Simulation summary

Calculations on interstitial Mo in zinc-blende GaAs in F-43m (in the lowest form on its migration path) with r2SCAN (remark: this method missed its lab check) yield a charge-state +2 relaxation volume, Fermi level pinned to the valence band edge of 13.7 Å³ and a defect relaxation volume in charge state +2 at EF = E_CBM of 49.2 Å³.

Calculations on a C interstitial defect in Co in P63/mmc, no. 194 (FM, lowest-energy site, C coordinated by 6 Co) with RPBE (remark: rough, from a coarse k-mesh) yield a trace of the relaxation volume tensor of 6.6 Å³.

Calculations on the complex formed by Ti at the Hf position and Sr at the Hf position in ferroelectric orthorhombic HfO2 (ground-state configuration in each charge state) with r2SCAN (remark: the pair may not be bound; not checked against measurements) yield a charge-state -3 relaxation volume, Fermi level pinned to the valence band edge of 15.4 Å³ and a defect relaxation volume in charge state -3 at EF = E_CBM of 10.0 Å³.

With DD-r²SCAN, we obtain for Sc at the Zn position in sphalerite (ZnS) (ground-state configuration in each charge state) (remark: not checked against measurements) a charge-state +1 relaxation volume, Fermi level pinned to the valence band edge of 13.1 Å³, a defect relaxation volume in charge state +1 at EF = E_CBM of 23.0 Å³, a dE_f/dε_∥ ((001) biaxial strain, tension positive, charge state +1, EF = E_VBM) of -52 meV/% and a dE_f/dε (uniaxial stress ∥ [110], tensile ε > 0, q = +1, EF = E_VBM) of -27 meV/%.

Calculations on P bound to the N vacancy in Ti2N (titanium nitride) in P42/mnm, no. 136 (nearest neighbors of P: 6 Ti) with r2SCAN (remark: rough, from a coarse k-mesh) yield a trace of the relaxation volume tensor of 14.8 Å³.

With r2SCAN, we obtain for an O interstitial defect in Pt-Al compound PtAl2 in Fm-3m, no. 225 (most stable site, O next to 3 Al, host Pt displaced off the lattice sites) (remark: rough, from a coarse k-mesh) a trace of the relaxation volume tensor of 4.8 Å³.

With HSE06, we obtain for the complex formed by Li at the Al position and Ge at the Al position in AlN (aluminum nitride) (ground-state configuration in each charge state) (remark: the spin is unsure; not checked against measurements) a charge-state +1 relaxation volume, Fermi level pinned to the valence band edge of 4.8 Å³, a defect relaxation volume in charge state +1 at EF = E_CBM of 11.8 Å³, a dE_f/dε_∥ ((001) biaxial strain, tension positive, charge state +1, EF = E_VBM) of -12 meV/%, a lowest slope of formation energy vs. tensile strain among defect orientations, uniaxial stress along [100], charge +1, Fermi level at the valence band maximum of -23 meV/% and a formation energy change per unit tensile strain under [100] uniaxial stress, highest value over orientations, q = +1, EF at the valence band maximum of 16 meV/%.

Calculations on the complex formed by Y at the Ti position and Mg at the Ti position in anatase TiO2 in I41/amd, no. 141 (ground-state configuration in each charge state) with DD-r²SCAN (remark: the pair may not be bound; not checked against measurements) yield a charge-state -3 relaxation volume, Fermi level pinned to the valence band edge of 19.6 Å³, a defect relaxation volume in charge state -3 at EF = E_CBM of 20.3 Å³, a dE_f/dε_∥ ((001) biaxial strain, tension positive, charge state -3, EF = E_VBM) of -391 meV/%, a lowest slope of formation energy vs. tensile strain among defect orientations, uniaxial stress along [100], charge -3, Fermi level at the valence band maximum of -166 meV/% and a formation energy change per unit tensile strain under [100] uniaxial stress, highest value over orientations, q = -3, EF at the valence band maximum of -146 meV/%.